| Compound | Space group | System | Method | Remark | Result | observed |
|---|---|---|---|---|---|---|
| PbSi3C2Ge2 | P3m1 | - | r²SCAN | - | density of states within about 0.2 eV of the Fermi level 0.191 states/eV per atom | - |
| WMoTe4 | P-6m2 | +0.8% uniaxial strain along [1-100] | vdW-DF-cx | - | volume 25 Å³/atom | - |
| Au2PdSn | Fm-3m | - | MACE-MPA-0 (machine-learned potential) | - | volume 19 Å³/atom | - |
| Sr2RuNbO6 | I4/m | -3% biaxial strain in the (001) plane | optB88-vdW | - | calculated band gap 0.0 eV | - |
| Y2TaNbO8 | C2 | - | AM05 | - | calculated band gap 3.7 eV | - |
| Nb2Zr2C3N | R-3m | on the lattice of Hf2Zr2C3N | PBEsol | - | density of states within about 0.2 eV of the Fermi level 0.378 states/eV per atom | - |
| Al2SeS | P-3m1 | - | LDA | - | calculated smallest direct gap 2.250 eV | - |
| Mg2HfSiO6 | R3 | - | SevenNet-0 (machine-learned potential) | - | volume 10 Å³/atom | - |
| WMoZn12 | R-3m | -3% biaxial strain in the (0001) plane | MACE-MPA-0 (machine-learned potential) | - | energy relative to the unstrained cell 26.62 meV/atom; mean in-plane stress, positive in tension -9.248 GPa | - |
| NbSi3C2Ge2 | Cm | - | PBE | - | density of states within about 0.2 eV of the Fermi level 0.190 states/eV per atom | - |
| GeSi9 | I-4m2 | +1.6% uniaxial strain along [100], other dimensions held | GFN1-xTB (tight binding) | - | mean electron mass 0.37 m_e | - |
| Pt2GeSi | Pmc21 | -1% biaxial strain in the (001) plane | PBEsol | - | lattice constant a 3.615 Å; lattice constant b 5.970 Å; lattice constant c 5.725 Å; density 13.19 g/cm³; mean distance to the nearest neighbour 2.440 Å; shortest distance from Si to its first shell of neighbours 2.410 Å | - |
| CuSbS2 | Pnma | +1.8% shear strain between [100] and [001] | PBEsol | - | mean electron mass 0.68 m_e | - |
| Mo5MnRu10B4 | P4/m | - | PBE | - | largest spin moment on one atom 3.230 μB | - |
| CoNi2OF4 | Cmc21 | - | PBE+U | - | lattice constant a 3.891 Å; lattice constant b 10.09 Å; lattice constant c 10.29 Å | - |
| Fe2N3 | P-3m1 | - | PBE | - | net moment 0.9 μB/atom | - |
| CoFe | Cmmm | +1% uniaxial strain along [001], other dimensions held | vdW-DF | - | density of states within about 0.2 eV of the Fermi level 0.859 states/eV per atom; mean Fermi velocity 3.588 10⁵ m/s; spin polarisation near the Fermi level -66.12 %; largest spin moment on one atom 2.573 μB | unstrained CoFe (Pm-3m): ordered moment 2.9 μB (for Fe) |
| Y4Sb2Se3 | P-43m | - | PET-OMat-S+D3(BJ) (machine-learned potential) | - | volume 35 Å³/atom | - |
| HfCoNi2Si4 | Pm | - | MACE-MPA-0 (machine-learned potential) | - | shear modulus (Hill average) 55.38 GPa; Young's modulus (Hill average) 146.9 GPa; Poisson's ratio (Hill average) 0.326; longitudinal speed of sound in a polycrystal 5.405 km/s; transverse speed of sound in a polycrystal 2.745 km/s; elastic Debye temperature 387.6 K | - |
| Pd2GeIn | C222 | - | SCAN | - | density of states within about 0.2 eV of the Fermi level 0.477 states/eV per atom; mean Fermi velocity 5.910 10⁵ m/s | - |
| Ga2InP3 | P3m1 | - | HSE06@PBE | - | calculated band gap 1.8 eV | - |
| CuGaW2O8 | P2 | +1.5% biaxial strain in the (010) plane | PBE | doubtful | hole mass (harmonic mean over directions) 2.302 m_e | - |
| GeFe4O7 | P3 | - | PBE+U | - | energy of formation -1.7 eV/atom | - |
| CsPbBr2I | Amm2 | - | PET-MAD-S 1.6 (machine-learned potential) | - | volume 45 Å³/atom | - |